Computed values

* Si(111), with one H on each top Si atom, recoil ejection of SiH from the surface, kick along the outward normal to the group SiH as a whole, which has 3 Si-Si bonds to the surface and whose Si lies 1.50 Å below the highest atom, 1.15 nm² cell at 0 K, one trajectory after a recoil of 8.74 eV: r2SCAN molecular dynamics peak restoring force F_max on SiH 5.23 eV/Å, SiH displacement along the outward normal at peak force 1.22 angstrom, SiH desorption angle, measured from the normal as it comes clear 2 degrees, in-plane translational energy of SiH on leaving the surface 0.00 eV, internal kinetic energy E_kin,int of SiH on clearing the surface 0.25 eV, lattice kinetic energy as the departing SiH clears the slab 0.95 eV
* Si0.5Ge0.5(100)-(2×1), with one H on each dimer atom, recoil ejection of SiH from the surface, kick along the outward normal to the group SiH as a whole, which has 3 Si-Ge bonds to the surface and whose Si lies 1.47 Å below the highest atom, 1.22 nm² cell at 0 K, one trajectory after a recoil of 8.318 eV: r2SCAN molecular dynamics peak restoring force F_max on SiH 4.49 eV/Å, SiH displacement along the outward normal at peak force 1.13 angstrom, SiH desorption angle, measured from the normal as it comes clear 53 degrees, in-plane translational energy of SiH on leaving the surface 0.56 eV, internal kinetic energy E_kin,int of SiH on clearing the surface 0.08 eV, lattice kinetic energy as the departing SiH clears the slab 0.50 eV